Within DFT (r2SCAN), GeNaP (P3m1) is found to have an electron effective mass m* of 0.27 m_e. Within r²SCAN+D4, ordered Sr0.5Ca0.5O (P4/mmm) is found to have a calculated energy gap of 3.85 eV.